Calculated properties

Sr2SnSiO6 (space group Fm-3m); r2SCANh; net spin moment: 0.0 μB per atom
Cs2RuH6Te (space group Cm); r2SCAN; ΔE_f: -0.2 eV/atom
Pd3Hg4Pb3 intermetallic (space group Im-3m); r2SCAN+rVV10; bulk modulus: 80 GPa
CoPtBe2 intermetallic (space group I4/mmm); r2SCAN; modulus of rigidity (G): 125 GPa; Young's modulus: 316 GPa
ScB3O6 (space group R3); r2SCAN; computed direct gap E_g^dir: 4.30 eV
hafnium osmium boride (HfOs2B2) (space group Fddd); r2SCAN; V/N: 14 A^3/atom
Co3Fe8O16 (space group P2/m); r2SCAN+U; net spin moment: 0.6 μB per atom
GdHgIn6 intermetallic (space group Fm-3m); r2SCAN; largest atom-resolved magnetic moment: 7.22 μ_B; saturation magnetization: 0.00 T; absolute spin polarisation at the Fermi level: 0.0 %; energy by which FM order is favored over the best competing order: -13 meV per magnetic atom